r2SCAN+rVV10 predicts that the tetragonal TiAl(101)/tetragonal TeO2(110) interface, coincidence cell 3 has a shortest distance across of 1.77 Å and an interface dipole of 0.00794 eV.
r2SCAN+rVV10 predicts that the fcc Pt(100)/delafossite CuCrO2(1-102) interface has a shortest distance across of 2.13 Å and an interface dipole of 1.30 eV.
r2SCAN+rVV10 gives P6/mmm YSi2(10-10) on R-3m NaRhO2(10-14), fit 2 a shortest distance across of 1.72 Å and an interface dipole of 0.781 eV.
r2SCAN+rVV10 gives the tetragonal TaO2(100)/cubic GaN(110) interface a shortest distance across of 1.88 Å and an interface dipole of 1.04 eV.
r2SCAN+rVV10 predicts that P4/mbm Hf3Ge2(110) on Fm-3m LiI(110) has a shortest distance across of 2.56 Å and an interface dipole of 1.12 eV.
r2SCAN+rVV10 gives Fm-3m Fe3Si(100) on Fd-3m ZnGa2O4(100) a shortest distance across of 1.92 Å and an interface dipole of -1.38 eV.
r2SCAN+rVV10 gives the fcc Pt(111)/CsCl-type YbPd(111) interface a shortest distance across of 2.71 Å.
r2SCAN+rVV10 predicts that the fcc Pd(100)/cubic BN(110) interface has a shortest distance across of 2.09 Å and an interface dipole of -0.153 eV.
r2SCAN+rVV10 gives the L12 NbIr3(110)/perovskite YScO3(100) interface a shortest distance across of 1.96 Å and an interface dipole of 0.567 eV.
r2SCAN+rVV10 gives the rhombohedral LaCuO3(10-14)/orthorhombic BaTiO3(010) interface a shortest distance across of 1.98 Å and an interface dipole of 0.179 eV.
r2SCAN+rVV10 gives Im-3m Nb(110) on I41/a ZrGeO4(001) a shortest distance across of 2.06 Å and an interface dipole of 0.387 eV.
r2SCAN+rVV10 predicts that P63/mmc Hf2S(0001) on Cmc21 Mg2PN3(100) has a shortest distance across of 2.20 Å and an interface dipole of 2.83 eV.